Calculated properties

Task: estimate the r²SCAN result for SrRh$_4$As$_{12}$ (strontium rhodium arsenide) in Im$\bar{3}$.
Answer: N_4d(E$_F$) of Sr in states/(eV·Sr atom) 0.26, N_4d(E$_F$) of Rh in states/(eV·Rh atom) 0.73, N_4s(E$_F$) of As in states/(eV·As atom) 0.13 and N_4p(E$_F$) of As in states/(eV·As atom) 0.32

Task: estimate the r²SCAN result for Ti$_6$AlP$_2$ (titanium aluminum phosphide) in P$\bar{6}$2m.
Answer: N_3d(E$_F$) of Ti in states/(eV·Ti atom) 0.50, N_3p(E$_F$) of Al in states/(eV·Al atom) 0.062 and N_3p(E$_F$) of P in states/(eV·P atom) 0.044

Q: What does r²SCAN give for CrPd$_2$Pt intermetallic in P4/mmm?
A: The N_3d(E$_F$) of Cr in states/(eV·Cr atom) is 1.29, the N_4d(E$_F$) of Pd in states/(eV·Pd atom) is 1.04 and the N_5d(E$_F$) of Pt in states/(eV·Pt atom) is 1.14.

Q: What does r²SCAN give for Ba3Pd4Sn2 in C2/m?
A: The N_5d(E$_F$) of Ba in states/(eV·Ba atom) is 0.50, the N_4d(E$_F$) of Pd in states/(eV·Pd atom) is 0.32, the N_5s(E$_F$) of Sn in states/(eV·Sn atom) is 0.043 and the N_5p(E$_F$) of Sn in states/(eV·Sn atom) is 1.02.

Task: estimate the r²SCAN result for FeRhAs$_4$ (iron rhodium arsenide) in P2/m.
Answer: N_3d(E$_F$) of Fe in states/(eV·Fe atom) 0.29, N_4d(E$_F$) of Rh in states/(eV·Rh atom) 0.73, N_4s(E$_F$) of As in states/(eV·As atom) 0.012 and N_4p(E$_F$) of As in states/(eV·As atom) 0.13

Task: estimate the r²SCAN result for Ti$_3$Zr$_3$GeSi$_2$ in P$\bar{6}$2m.
Answer: N_4d(E$_F$) of Zr in states/(eV·Zr atom) 0.64, N_3d(E$_F$) of Ti in states/(eV·Ti atom) 0.88, N_4s(E$_F$) of Ge in states/(eV·Ge atom) 0.013, N_4p(E$_F$) of Ge in states/(eV·Ge atom) 0.031 and N_3p(E$_F$) of Si in states/(eV·Si atom) 0.11

Q: What does r2SCAN+rVV10 give for La5RhSe4 in I4/mmm?
A: The N_5d(E$_F$) of La in states/(eV·La atom) is 0.87, the N_4f(E$_F$) of La in states/(eV·La atom) is 0.13, the N_4d(E$_F$) of Rh in states/(eV·Rh atom) is 0.21 and the N_4p(E$_F$) of Se in states/(eV·Se atom) is 0.055.

Task: estimate the r²SCAN result for Ba7Au5 in C2/m.
Answer: N_5d(E$_F$) of Ba in states/(eV·Ba atom) 0.69 and N_5d(E$_F$) of Au in states/(eV·Au atom) 0.022

Task: estimate the r²SCAN result for RuZn intermetallic in P4/nmm.
Answer: N_4d(E$_F$) of Ru in states/(eV·Ru atom) 0.63 and N_3d(E$_F$) of Zn in states/(eV·Zn atom) 0.004

Q: What does r²SCAN give for TiVMo$_{14}$ intermetallic in Cmmm?
A: The N_3d(E$_F$) of Ti in states/(eV·Ti atom) is 0.38, the N_3d(E$_F$) of V in states/(eV·V atom) is 0.56 and the N_4d(E$_F$) of Mo in states/(eV·Mo atom) is 0.43.

Task: estimate the r²SCAN result for MgNiAl$_3$ intermetallic in P2$_1$/m.
Answer: N_3d(E$_F$) of Ni in states/(eV·Ni atom) 0.29 and N_3p(E$_F$) of Al in states/(eV·Al atom) 0.30

Task: estimate the r²SCAN result for Sr$_3$Pd$_3$In intermetallic in Cmcm.
Answer: N_4d(E$_F$) of Sr in states/(eV·Sr atom) 0.43, N_4d(E$_F$) of Pd in states/(eV·Pd atom) 0.23, N_5s(E$_F$) of In in states/(eV·In atom) 0.056 and N_5p(E$_F$) of In in states/(eV·In atom) 0.93

Q: What does r²SCAN give for Zr$_2$ZnAs (zirconium zinc arsenide) in P2$_1$/m?
A: The N_4d(E$_F$) of Zr in states/(eV·Zr atom) is 0.77, the N_3d(E$_F$) of Zn in states/(eV·Zn atom) is 0.022, the N_4s(E$_F$) of As in states/(eV·As atom) is 0.006 and the N_4p(E$_F$) of As in states/(eV·As atom) is 0.047.

Task: estimate the r²SCAN result for SnV$_4$GeN$_2$ in P$\bar{6}$m2.
Answer: N_3d(E$_F$) of V in states/(eV·V atom) 1.13, N_5s(E$_F$) of Sn in states/(eV·Sn atom) 0.014, N_5p(E$_F$) of Sn in states/(eV·Sn atom) 0.18, N_4s(E$_F$) of Ge in states/(eV·Ge atom) 0.012, N_4p(E$_F$) of Ge in states/(eV·Ge atom) 0.18 and N_2p(E$_F$) of N in states/(eV·N atom) 0.14

Task: estimate the r²SCAN result for Ca$_2$ZrPt$_3$Si$_4$ (calcium zirconium platinum silicide) in P$\bar{4}$m2.
Answer: N_3d(E$_F$) of Ca in states/(eV·Ca atom) 0.20, N_4d(E$_F$) of Zr in states/(eV·Zr atom) 0.72, N_5d(E$_F$) of Pt in states/(eV·Pt atom) 0.23 and N_3p(E$_F$) of Si in states/(eV·Si atom) 0.29

Q: What does r²SCAN give for Ta$_3$Rh$_2$Pt$_3$ intermetallic in Immm?
A: The N_5d(E$_F$) of Ta in states/(eV·Ta atom) is 0.73, the N_4d(E$_F$) of Rh in states/(eV·Rh atom) is 0.50 and the N_5d(E$_F$) of Pt in states/(eV·Pt atom) is 0.35.